First-principles data

In experiments on unstrained CdS (P63mc), the band gap is 2.4 eV (295 K). When wurtzite CdS (space group P63mc) (+3% uniaxial strain along [11-20], other dimensions held) is calculated with PBE0@PBE, the calculated E_g (direct) is 2.741 eV.
When PdFeGaAl (space group P4mm) is calculated with SevenNet-l3i5 (machine-learned potential), the heat of formation is -0.52 eV atom⁻¹.
We ran r2SCAN+rVV10 on ScGeSbTe4 (space group R3m) (-1% biaxial strain in the (0001) plane) and found that its total energy per atom referenced to zero strain is 1.511 meV per atom and its avg. in-plane stress (+ = tension) is -0.808 GPa.
We ran GW (G0W0@PBE) on orthorhombic GeTiO₃ (space group Amm2) and found that its calculated band gap E_g is 3.72 eV.
When cubic strontium titanium manganese oxide Sr₂TiMnO₆ (space group Fm3̄m) (sheared by +5.4% between the [001] and [110] axes) is calculated with mBJ, the maximum spin magnetic moment on a single atom is 2.588 μB.
We ran MACE-MPA-0 (machine-learned potential) on hexagonal sodium cadmium tin oxide Na₂CdSnO₄ (space group P6̄m2) (remark: without LO-TO splitting) and found that its top zone-centre optical mode is 613 cm^-1.
We ran GFN1-xTB (tight binding) on monoclinic GeSi₄C₅ (space group Cm) and found that its calculated band gap E_g is 2.03 eV.
When rhombohedral nickel hydride Ni₂H (space group R3̄m) is calculated with LAK, the net magnetic moment μ is 0.36 μB/atom.